DFT results

crystal  system  method  remark  result
gas-phase reaction Sn(dmap)2 + H2O → Sn(OH)(dmap) + Hdmap  dmap: 1-dimethylamino-2-propoxo  transition-state theory on ωB97M(2)//PBE0-D3(BJ)  not checked against measurements; the saddle lies below the separated products; the barrier from the reactants' complex may be much higher  log10 of the effective first-order rate constant in s⁻¹ for 100 Pa of coreactant at 200 °C -2.3; log10 of the effective first-order rate constant in s⁻¹ for 100 Pa of coreactant at 300 °C -1.5; log10 of the effective first-order rate constant in s⁻¹ for 100 Pa of coreactant at 400 °C -0.9
gas-phase reaction Ti(NMe2)4 + HF → TiF(NMe2)3 + HNMe2  -  transition-state theory on r²SCAN-D4//PBE0-D3(BJ)  not checked against measurements; the reactants first form a complex; the barrier from the reactants' complex may be much higher  log10 of the effective first-order rate constant in s⁻¹ for 100 Pa of coreactant at 400 °C 6.3